Compound	Space group	System	Theory	Nuclear quadrupole coupling constant of ¹¹B [MHz]	Electric field gradient asymmetry parameter	net spin within the atom's Voronoi cell [electrons]	s-projected spin magnetization within the atom's PAW sphere [electrons]	Spin-up minus spin-down p occupation in the atom's PAW sphere [electrons]
BN	F-43m	interstitial H, charge 0, spin 1/2, about C3v symmetry, nucleus: B with 4 N at 1.52 to 1.57 Å, 3.04 Å from the atom with the most spin, mean of 3 alike	HSE06	0.25	0.89	0.001	-0.001	-0.002